DFT results

amorphous InGaZnO$_4$ (a-InGaZnO$_4$), O atom (bonded to 3 In and 1 Zn; 3.53 Å from the defect) at interstitial H (charge -1; as H on metal; nearest metals Zn at 1.7 Å, In at 1.9 Å, Zn at 2.7 Å, In at 2.9 Å and Ga at 3.3 Å) by r2SCAN meta-GGA (remark: such values missed their lab check; a learned potential made the glass; usually not the lowest form at this charge; includes a lasting rearrangement of the glass) → ¹⁷O C_Q -1.90 MHz, asymmetry parameter η of the electric field gradient tensor 0.49